First-principles data

Crystal; Case; Theory; Remark; Result
gaseous AlCl(OSiMe3); name: chloro(trimethylsiloxo)aluminium; G0W0@ωB97X-D3(BJ)//ωB97X-D3(BJ); not checked against measurements; "binding energy of occupied level 13 (counted from the highest, with levels of like energy grouped) 23.0 eV; binding energy of occupied level 14 (counted from the highest, with levels of like energy grouped) 24.8 eV; binding energy of occupied level 15 (counted from the highest, with levels of like energy grouped) 29.7 eV"
gaseous SiH2(NSi2H6); name: (disilylamido)dihydridosilicon; G0W0@ωB97X-D3(BJ)//ωB97X-D3(BJ); not checked against measurements; binding energy of occupied level 13 (counted from the highest, with levels of like energy grouped) 26.1 eV
gaseous CoCl2(py); name: dichloro(pyridine)cobalt; G0W0@ωB97X-D3(BJ)//ωB97X-D3(BJ); not checked against measurements; "binding energy of occupied level 13 (counted from the highest, with levels of like energy grouped) 11.7 eV; binding energy of occupied level 14 (counted from the highest, with levels of like energy grouped) 11.8 eV; binding energy of occupied level 15 (counted from the highest, with levels of like energy grouped) 11.8 eV; binding energy of occupied level 16 (counted from the highest, with levels of like energy grouped) 12.3 eV; binding energy of occupied level 17 (counted from the highest, with levels of like energy grouped) 12.3 eV; binding energy of occupied level 18 (counted from the highest, with levels of like energy grouped) 12.9 eV"
gaseous Co(MeCp)2; name: bis(methylcyclopentadienyl)cobalt; G0W0@ωB97X-D3(BJ)//ωB97X-D3(BJ); not checked against measurements; "binding energy of occupied level 13 (counted from the highest, with levels of like energy grouped) 9.2 eV; binding energy of occupied level 14 (counted from the highest, with levels of like energy grouped) 10.1 eV; binding energy of occupied level 15 (counted from the highest, with levels of like energy grouped) 12.1 eV; binding energy of occupied level 16 (counted from the highest, with levels of like energy grouped) 12.3 eV; binding energy of occupied level 17 (counted from the highest, with levels of like energy grouped) 12.6 eV; binding energy of occupied level 18 (counted from the highest, with levels of like energy grouped) 13.2 eV"